{"compound": "non-crystalline SiO2 with 4.1 surface OH groups per square nanometer", "system": "bis(2,4-dimethylpentadienyl)ruthenium adsorbed on a full inhibitor layer of (dimethylamino)trimethylsilane (bound by SiMe3(NMe2) + H* → SiC3H9* + C2H7N; 2.8 per nm²), A = 1.45 nm² per cell", "method": "optB88-vdW//r2SCAN+rVV10", "remark": "not checked against measurements; one patch of a glass that a learned potential made; the slab has a lower form", "adsorption energy for molecular (undissociated) adsorption, negative if favourable [eV]": -0.85}
{"compound": "a-Si3N4 with an areal density of 4.3 per nm² for NH2 and 4.3 per nm² for NH", "system": "bis(diethylamino)silane adsorbed, A = 2.33 nm² per cell", "method": "r2SCAN+rVV10", "remark": "not checked against measurements; one patch of a glass that a learned potential made; the slab has a lower form", "adsorption energy for molecular (undissociated) adsorption, negative if favourable [eV]": -0.91}